Calculated properties

Cu2In2TeSeS2 [P1, No. 1] | vdW-DF2 | E_mix (ref. CuInSeS and CuInTeS, both P1): 3.248 meV atom⁻¹